DFT results

| formula | space group | case | lab value | method | result |
|---|---|---|---|---|---|
| LiGdMg$_2$Mo$_6$O$_{16}$ | P3m1, no. 156 | - | - | r2SCAN+U | D$_{calc}$ 5.74 g/cm^3; E$_{compound}$ − E$_{competing}$ phases 100 meV per atom |
| CsTi$_{10}$Ge$_{10}$Sb$_{10}$ | I4/mmm, no. 139 | - | - | r2SCAN+rVV10 | D$_{calc}$ 6.92 g/cm^3; E$_{compound}$ − E$_{competing}$ phases 25 meV per atom; atomization energy per atom 4.30 eV/atom; D(E$_F$) 0.43 per eV per atom |
| Zr$_2$NbCTe | Cmcm, no. 63 | - | - | GGA-PBEsol | D$_{calc}$ 7.82 g/cm^3; E$_{compound}$ − E$_{competing}$ phases 69 meV per atom; D(E$_F$) 0.59 per eV per atom |
| Ni3GeTe2 | R3m | no spin | Ni3GeTe2 (hexagonal, P63/mmc): density 7.89 g/cm³ (X-ray density) | r²SCAN | D$_{calc}$ 7.38 g/cm^3; atomization energy per atom 3.96 eV/atom; D(E$_F$) 0.512 per eV per atom |
| K$_2$AgVSe$_4$ | Fddd, no. 70 | - | - | r2SCAN+rVV10 | D$_{calc}$ 4.10 g/cm^3; E$_{compound}$ − E$_{competing}$ phases -21 meV per atom; atomization energy per atom 3.58 eV/atom |
| Li$_2$Mg$_3$W$_5$N$_{10}$ | Cmcm, no. 63 | - | - | r²SCAN | D$_{calc}$ 9.88 g/cm^3; E$_{compound}$ − E$_{competing}$ phases -16 meV per atom; atomization energy per atom 5.78 eV/atom; D(E$_F$) 0.17 per eV per atom |
| Y$_2$BiSbO$_7$ | C222$_1$, no. 20 | - | - | r²SCAN | D$_{calc}$ 6.83 g/cm^3; E$_{compound}$ − E$_{competing}$ phases -5 meV per atom; atomization energy per atom 5.62 eV/atom |
| RbCu$_6$O$_8$ | Pmmm, no. 47 | - | - | r²SCAN | D$_{calc}$ 4.69 g/cm^3; E$_{compound}$ − E$_{competing}$ phases 35 meV per atom; atomization energy per atom 3.91 eV/atom; D(E$_F$) 0.22 per eV per atom |
| MnRu$_2$Ga$_3$ | P$\bar{3}$m1, no. 164 | - | - | r²SCAN | D$_{calc}$ 9.46 g/cm^3; E$_{compound}$ − E$_{competing}$ phases 40 meV per atom; atomization energy per atom 4.40 eV/atom; D(E$_F$) 0.28 per eV per atom |
| VSeS | F$\bar{4}$3m, no. 216 | - | - | r²SCAN | D$_{calc}$ 4.57 g/cm^3; atomization energy per atom 4.30 eV/atom; D(E$_F$) 0.513 per eV per atom |
| Ti$_4$CuAl$_{11}$ | I4/mmm, no. 139 | - | - | r²SCAN | D$_{calc}$ 3.78 g/cm^3; E$_{compound}$ − E$_{competing}$ phases 0 meV per atom; atomization energy per atom 4.33 eV/atom; D(E$_F$) 0.38 per eV per atom |
| Sc$_2$Hf$_6$N$_7$ | Fm$\bar{3}$m, no. 225 | - | - | DFT-LDA | D$_{calc}$ 11.85 g/cm^3; E$_{compound}$ − E$_{competing}$ phases 0 meV per atom; D(E$_F$) 0.34 per eV per atom |